Compound  Space group  experiment  Method  Result
trigonal ZnS (zinc sulfide)  P3m1  ZnS (zincblende, F-43m): electronic permittivity 5.105 (polycrystal, CVD multispectral grade, high-frequency limit)  r²SCAN  mean electronic permittivity 5.42
cubic La6Pd13Zn4  Im-3m  -  r²SCAN  resistivity rise at 300 K 0.34 % per K; resistivity at 77 K 9.0 μΩ cm; resistivity of 8nm wire along best of three axes at 300 K 72 μΩ cm; current weighted mean free path at 300 K 6.8 nm; Drude lifetime at 300 K 16 fs; electronic thermal conductivity by Wiedemann Franz at 300 K 17 W/(m K)